crystal & system & method & remark & transition level below conduction band (0/-2) [eV] \\
\hline
O at an interstitial site in low-density amorphous InGaZnO4, ρ = 5.24 g cm⁻³ & site hosting a peroxide anion at net defect charge 0, cation–O distances 1.93 Å (Ga) and 2.28 Å (In) for one atom, 1.96 Å (Zn) and 2.22 Å (In) for the other & r2SCAN meta-GGA & a learned potential made the glass; not checked against measurements, and a related check on crystals missed; the RPA puts such levels lower in energy; one site in one model & 0.70 \\